DFT results

Crystal, Space group, System, Theory, Unit-cell parameter a [Å], Unit-cell edge length c [Å], Mean distance between the dopant and its 6 nearest neighbours [Å], per-atom volume change ΔV/V_0 [%]
Nb3TiHf2N6, P3m1, "O_N (site 6 of 6), 16.7% O-doped", DFT (PBE), 3.019, 16.69, 2.318, 0.775